DFT results

At the r2SCAN+rVV10 level, the band of the Mo-O stretch of O bonded to Mo (the higher in wavenumber of 2 such; one mode per cell) at the reacting site after the step S-H* + MoO2Cl2 → S-MoO2Cl* + HCl on (SH + H)/Ge(100)-(2×1) with one pair on every dimer and all pairs oriented alike along the row (1.3 nm² surface cell) (remark: not checked against measurements; the product may have lower forms) shows an infrared intensity (per cell, field normal to the surface) of 44 km/mol.
At the PBEsol level, a 4-atom Pd cluster on bare distorted cubic TaN(100) (lowest-energy structure found, unreacted with the surface) (remark: the same calculation in r2SCAN+rVV10 missed its lab check; a soft, vacancy-free slab, unlike the real crystal) shows a binding energy per atom against isolated adatoms (positive if bound) of 0.49 eV, an energy to detach one atom as an isolated adatom of 0.87 eV, an energy per atom relative to the bulk metal of 0.60 eV, a binding energy per atom against free atoms (positive if bound) of 3.84 eV and an energy to split into adsorbed clusters of 2 and 2 atoms of 0.99 eV.
At the rev-vdW-DF2 level, the band of the bend of OH bonded to two Al (the 6th highest in wavenumber of 7 such; 3 modes per cell) at the reacting site before the step O-H* + (O)2MoF4* → (O)3MoF3* + HF (earlier: MoF6 binds at O-H and loses F as HF, then the grafted group loses F as HF to another O-H) on OH-terminated α-Al₂O₃(0001) with 15.3 bridging OH nm⁻² (1.4 nm² surface cell) (remark: such values missed their lab check in r2SCAN+rVV10; less sure, as it couples to atoms that were held) shows a harmonic wavenumber (intensity-weighted mean) of 679 cm-1.
At the rev-vdW-DF2//r2SCAN+rVV10 level, the reaction Si-H* + Sb(OEt)3 → Si-Sb(OEt)2* + EtOH (ligand exchange on a hydrogen-ended surface) on Si(100)-(2×1), with one H on each dimer atom (1.18 nm² cell) (remark: not checked against measurements) shows an adsorption energy before reaction (negative if bound) of -0.54 eV, a reaction energy (from the separated reactants to the separated products) of -0.33 eV and a reaction energy (from the separated reactants to the adsorbed products, before desorption) of 0.09 eV.
According to HSE06 on r2SCAN geometries, a Zn atom (bonded to 4 O; 2.73 Å from the defect) at an O vacancy (charge +2; the missing O was bonded to 2 In and 2 Zn; nearest metals In at 2.1 Å, In at 2.2 Å, Zn at 2.4 Å, Zn at 2.7 Å and Zn at 3.3 Å) in amorphous In-Zn-O with In:Zn = 1:1 (remark: such values missed their lab check; a learned potential made the glass) has a quadrupole coupling C_Q of ⁶⁷Zn of -34.2 MHz.
At the HSE06 level, the Mg_Si-Liᵢ associate in alpha-quartz silica (space group P3₂21) (charge +1, spin 1, about C2 symmetry, nucleus: Mg with 4 O at 1.87 to 1.96 Å and 1 Li at 2.58 Å, part of the defect, 1.96 Å from the atom with the most spin) (remark: the ground state is unsure; the isotropic part lacks core polarization) shows an isotropic ²⁵Mg hyperfine coupling a of 3.41 MHz and an axial ²⁵Mg hyperfine coupling b (A∥ = a + 2b) of -0.13 MHz.
At the RPBE//rev-vdW-DF2 level, CH₃CH₂OH(ads) → CH₂CH₂OH(ads) + H(ads) on acetylacetonate-covered Ru(0001) (2.5 ligands/nm²) (1.59 nm² cell, acac: acetylacetonate) shows a reverse activation barrier from the separately adsorbed products of 0.95 eV.
According to HSE06, the Sc_Zr-Hᵢ associate in monoclinic zirconium dioxide (space group P2₁/c) (charge +1, spin 1/2, about C1 symmetry, nucleus: O with 3 Zr at 2.02 to 2.24 Å, 2.77 Å from the atom with the most spin) (remark: a lower, rearranged state exists) has an isotropic ¹⁷O hyperfine coupling a of -8.40 MHz, an axial ¹⁷O hyperfine coupling b (A∥ = a + 2b) of -8.32 MHz, a quadrupole coupling eQVzz/h of ¹⁷O of -0.88 MHz, a field-gradient asymmetry η of 0.14, a net spin on the atom (in its Voronoi cell) of 0.047 electrons and a net s spin on the atom (in its PAW sphere) of 0.001 electrons.
At the ωB97M-V//ωB97X-D3(BJ) level, the addition reaction MoO₂Br₂ + HCOOH → MoO(HCOO)(OH)Br₂ in the gas phase (remark: not checked against measurements) shows a reaction enthalpy at 298 K of 2.2 kJ/mol, a Gibbs energy of reaction at 100 °C and 1 bar of 67.7 kJ/mol, a Gibbs energy of reaction at 200 °C and 1 bar of 85.0 kJ/mol, a Gibbs energy of reaction at 300 °C and 1 bar of 102.1 kJ/mol and a Gibbs energy of reaction at 400 °C and 1 bar of 118.8 kJ/mol.
According to PBEsol, the band of the antisymmetric W-Cl stretch of Cl bonded to Mo and W (one mode per cell) at the reacting site before the step WCl4* → WCl3* + Cl* (earlier: WCl5 dissociates at its bond to Cl) on bare Mo(110) (1.1 nm² cell) has a mean length of the stretching bonds of 2.378 Å.
At the optB88-vdW//rev-vdW-DF2 level, SiH₂I on Si-terminated C54 TiSi₂(111) with 8.8 preadsorbed Si atoms per nm² (supercell area of 1.36 nm²) (remark: the same calculation in rev-vdW-DF2 missed its lab check on clean surfaces) shows a formation energy (against SiH4(g), HI(g) and H2(g)) of -1.45 eV and a change in adsorption energy from the clean surface (positive if weaker) of 0.00 eV.
At the HISS level, N on O's site in bixbyite In2O3 (space group Ia-3) (net spin 1 μB at charge +2 and 0 μB at charge +1) (remark: one charge is never the lowest (negative U); such values missed their lab check) shows a relaxation energy (charge +2, from the geometry of charge +1) of 1.39 eV, a Huang Rhys factor (charge +2, from the geometry of charge +1) of 45, an effective phonon energy (charge +2, along the +2/+1 configuration coordinate) of 28 meV, a relaxation energy (charge +1, from the geometry of charge +2) of 1.54 eV, a Huang Rhys factor (charge +1, from the geometry of charge +2) of 41 and an effective phonon energy (charge +1, along the +2/+1 configuration coordinate) of 35 meV.
At the ωB97M-V/C-PCM//B3LYP-D4 level, the aqueous-phase germanium–silicon bond oxidation of Ge(SiH₃)(OH)₂-SiH₃ (a model cluster for SiGe) with H₂O₂ as the oxidizing agent and H₃O⁺ present (nonconcerted oxidation, 3 additional explicit H₂O, 1 M preformed etchant complex) (remark: this method missed its lab check) shows a Gibbs energy of the third transition state relative to the separated reactants (2 Ge-O bonds form, O-O breaks and 2 H transfers, 25 °C) of 38.6 kJ/mol.
At the r2SCAN level, the Oᵢ-Oᵢ associate in o-hafnia (space group Pca2₁) (charge 0, at a 3-fold site of O, C1 symmetry, atom: the other of the defect's two O, with 1 O and 3 Hf as neighbours) shows an on-site force constant (stiffest axis, with all other atoms held) of 29.6 eV/Å², an on-site force constant (middle axis, with all other atoms held) of 18.6 eV/Å² and an on-site force constant (softest axis, with all other atoms held) of 5.60 eV/Å².
At the r2SCAN+rVV10 level, the antipolar Pbca phase of ZrO₂ with Ge and Ce substituted on 6.25% and 6.25% of the cation sites, respectively (zero stress, one Zr₂₈Ge₂Ce₂O₆₄ special quasirandom structure (SQS)) shows a volume per cation site of 33.74 Å³.
At the HSE06 ΔSCF level, a Si atom (bonded to 3 O at 1.62 to 1.63 Å and 1 Si at 2.44 Å; 1.2 Å from the defect's centre; 5.6 Å into the amorphous SiO2 from the interface) at an O vacancy (charge 0; 4.8 Å into the amorphous SiO2 from the interface) in a stack of amorphous Al₂O₃ film on amorphous SiO₂ (remark: atoms' shifts narrowly missed their lab check; one small model of the interface; the frozen core made Si's shifts 12% too large in test molecules) shows a core-level Si 2p binding-energy shift (relative to the mean line inside the amorphous SiO2 without the defect) of -0.55 eV.
At the RPBE level, GaP (space group F-43m) (in shear on (111) along [11-2], other stresses relaxed) (remark: not checked against measurements; another distortion may set in much earlier) shows an engineering shear strain at the peak stress of 35 %.
According to PBEsol + a Boltzmann size-effect model, LiIr₃ (space group Imm2) (no grain boundaries, completely diffuse surface scattering, orientation average) (remark: not checked against measurements; its bulk resistivity comes from a calculation that missed its lab check) has a thin-film resistivity at 295 K (5 nm thick) of 25.8 μΩ cm, a thin-film resistivity at 295 K (10 nm thick) of 21.3 μΩ cm, a thin-film resistivity at 295 K (20 nm thick) of 19.0 μΩ cm and a thin-film resistivity at 295 K (50 nm thick) of 17.7 μΩ cm.
At the RPBE-D3//r2SCAN+rVV10 level, ClF₃ on hydroxylated bixbyite Y₂O₃(111) with 3.1 bridging OH per nm² (coverage 0.52 per nm², reacted: split into F2Cl (on O and Y) and F (on Y), 1 Cl-F bond opened) (remark: not checked against measurements; other products may be lower) shows a reactive adsorption energy from the gas (negative if exothermic) of -4.21 eV.
At the HSE06 level, Ti on Al's site next to interstitial H in wurtzite AlN (space group P63mc) (charge -1, spin 1/2, about Cs symmetry, nucleus: Ti with 1 H at 1.73 Å and 4 N at 1.99 to 2.13 Å, part of the defect and with the most spin) (remark: not checked against measurements) shows a quadrupole coupling eQVzz/h of ⁴⁷Ti of -58.0 MHz and a field-gradient asymmetry η of 0.13.
At the HSEsol level, the B_Be-Li_Be associate in wurtzite beryllium oxide (charge-state-specific ground-state geometry) (remark: the pair may not be bound; not checked against measurements) shows a lowest principal value of the elastic dipole (positive if it expands the crystal) (charge -2, Fermi level at the valence band top) of 3.6 eV, a middle principal value of the elastic dipole (positive if it expands the crystal) (charge -2, Fermi level at the valence band top) of 16.2 eV and a highest principal value of the elastic dipole (positive if it expands the crystal) (charge -2, Fermi level at the valence band top) of 27.1 eV.
According to ωB97M-V//ωB97X-D3(BJ), the gas-phase dissociation Sc(vinyl)3⁻ (rearranged) → Sc(vinyl)2⁻ (rearranged) + C2H3 (remark: not checked against measurements) has a dissociation energy at 0 K of 3.35 eV.
According to LAK on r2SCAN geometries, an O atom (bonded to 2 In and 2 Zn; 3.97 Å from the defect) at an O vacancy holding one H (charge -1; as H on metal; the missing O was bonded to 2 Ga and 2 Zn; nearest metals Zn at 1.8 Å, Zn at 2.2 Å, Ga at 2.7 Å, Ga at 3.1 Å and Ga at 3.4 Å) in amorphous In-Ga-Zn oxide (In:Ga:Zn = 1:3:6) (remark: such values missed their lab check; a learned potential made the glass; it may ionize in a larger cell; metals trap two of the electrons, and in HSE06 such forms are almost never as stable as charge +1) has a quadrupole coupling C_Q of ¹⁷O of 2.26 MHz.
According to r2SCAN+rVV10, one He atom on defective freestanding ML 1H-MoTe₂ (single Te vacancy in the top plane) (at the transition state for permeation) has a widening of the opening (mean in-plane move of the nearest Te atoms away from the guest) of 0.23 Å, a largest displacement of an atom of the sheet of 0.28 Å, a deformation energy of the sheet of 0.89 eV, a net spin moment of 0.00 μB, a size of the largest atomic moment that opposes the main one (in its PAW sphere) of 1.02 μB and a size of the largest atomic moment (in its PAW sphere) of 1.04 μB.